## RbCoCrF6 in F-43m
r²SCAN+U results
volume: 14 Å³/atom

## Tl3AsO4 in P63
PBE results
volume: 25 Å³/atom